Computed values

With PBEsol+SOC, we obtain for AlCr3N2 in P63/mmc, No. 194 a magnetization M of 0.8 μB/atom.

Calculations on CuPdSc2 in Fm-3m, No. 225 with r2SCAN yield an elastic constant C44 of 43.88 GPa, a Poisson's ratio νH in the Hill approximation of 0.338, a polycrystalline longitudinal sound velocity of 5.096 km/s, an isotropic aggregate VS of 2.522 km/s and an elastic Debye temperature θD of 324.8 K.

With DD-r2SCANH, we obtain for carbon disulfide in P42/mnm, No. 136 a calculated direct band gap of 5.784 eV.

Calculations on Ni3MnS4 in P-43m, No. 215 with PBEsol+DMFT yield a max. long-lived d moment (PM state) of 0.148 Bohr magnetons, a largest unscreened (instantaneous) d-shell local moment of 1.988 Bohr magnetons and a quasiparticle mass enhancement of 1.344.

With vdW-DF3-opt2, we obtain for ordered In0.25Al0.75As in Pc, No. 7 (remark: doubtful: it includes the strain energy of another functional's geometry) an energy relative to the ordered Pmm2 structure of 0.937 meV atom⁻¹.

Calculations on SrHfSb2O8 in P-3 (on the lattice of SrHfP2O8) with HSE06 yield a calculated direct band gap of 4.028 eV and a median ħω of optical transitions of 9.805 eV.

With r2SCAN, we obtain for Co3IrRu3 in R3m, No. 160 a density of states N(E) averaged over approximately EF ± 0.2 eV of 0.999 states/eV per atom, a DOS spin polarization near EF of -15.28 % and a largest on-site spin moment of 2.050 Bohr magnetons.

Calculations on KNa2PO4 in I-42m with PBEsol yield an average volume per atom of 14 Å3/atom.

With PET-OMat-S (machine-learned potential), we obtain for Al5LiIr6 in Cmmm, No. 65 (ε_[001] = +0.5%, uniaxial) an average volume per atom of 13 Å3/atom.

Calculations on CrPtF6 in P-1 with HSE06 yield a largest on-site spin moment of 2.516 Bohr magnetons.

Calculations on GaAlAg2Te4 in I-4, No. 82 with HSE06@PBE yield a calculated E_gap of 1.5 eV.

With SCAN, we obtain for Cr2VB4 in Immm, No. 71 a density of states N(E) averaged over approximately EF ± 0.2 eV of 0.558 states/eV per atom.

Calculations on CrAs2 in Pa-3 with PBEsol+SOC yield a density of states N(E) averaged over approximately EF ± 0.4 eV of 0.867 states/eV per atom, a largest on-site spin moment of 2.823 Bohr magnetons and a maximum on-site orbital magnetic moment (absolute value) of 0.028 Bohr magnetons.

With HSE06, we obtain for KHBr2 in R-3m a calculated E_gap of 5.6 eV.

Calculations on Mo2NbS3Te2Se in Cm, No. 8 with HSE06+D3(BJ) (remark: doubtful: it includes the strain energy of another functional's geometry) yield a formation enthalpy of -0.8 eV/atom.

Calculations on Rh2V in I4/mmm, No. 139 with r2SCAN yield a ρ_calc of 10.49 g/cm3, an average nearest-neighbor distance ⟨dNN⟩ of 2.595 Å, a unit-cell parameter a of 2.709 Å, a lattice constant c of 11.07 Å and a mean V-site bond distance (CN = 12) of 2.633 Å.

Calculations on Pb7Se3Te4 in R-3m, No. 166 (ordered R-3m structure with 43% unlike-atom pairs) with MACE-MPA-0 (machine-learned potential) yield a formation enthalpy of -0.5 eV/atom.

With LDA, we obtain for Co2Pd2Ni3 in Cm a density of states N(E) averaged over approximately EF ± 0.2 eV of 1.207 states/eV per atom, a DOS spin polarization near EF of -76.63 % and a largest on-site spin moment of 1.816 Bohr magnetons.

Calculations on Al2Ga4NSb5 in Pm, No. 6 with HSE06 yield a density of states N(E) averaged over approximately EF ± 0.4 eV of 0.108 states/eV per atom.

Calculations on BiIn4 in P-3m1, No. 164 with TM (remark: doubtful) yield a density of states N(E) averaged over approximately EF ± 0.2 eV of 0.441 states/eV per atom.

Calculations on MnHgNa2Cl6 in R3, No. 146 (without spin polarization) with PBEsol yield an average volume per atom of 22 Å3/atom.

With r2SCAN, we obtain for ZrCaTeO6 in P312, No. 149 an average electron effective mass of 0.57 m0.

With MACE-MPA-0 (machine-learned potential), we obtain for InB3P4 in P-4m2, No. 115 a lowest q = 0 optical phonon frequency ν_opt (minus sign if imaginary) of 74.24 cm⁻¹.

With r2SCAN, we obtain for VHfF6 in I4/mmm, No. 139 a largest on-site spin moment of 2.687 Bohr magnetons.